## Zn₃CrAs₂Cl₂ [Cmm2, orthorhombic], V_As⁰ center, supercell of 32 atoms
DFT (LDA) results
electronic density of states near the Fermi level (within about 0.4 eV): 0.223 states/eV per atom
spin polarization around the Fermi energy: 80.86 %
total magnetization of the cell: 15 Bohr magnetons
largest local magnetic moment (spin contribution): 4.075 Bohr magnetons

## Al₃Pt₂ [P-3m1, trigonal]
DFT-PBE results
electronic density of states near the Fermi level (within about 0.4 eV): 0.192 states/eV per atom

## Al₃CoRhRu [Amm2, orthorhombic]
LAK results
electronic density of states near the Fermi level (within about 0.4 eV): 0.243 states/eV per atom

## TiZrHf₂N₄ [P2/m, monoclinic]
DFT-r2SCAN results
electronic density of states near the Fermi level (within about 0.4 eV): 0.370 states/eV per atom